[r²SCAN] titanite-type CaSi2O5 in C2/c, temperature: 600: c-axis lattice thermal conductivity at 600 K from the Boltzmann transport equation with r2SCAN = 5.08 W/mK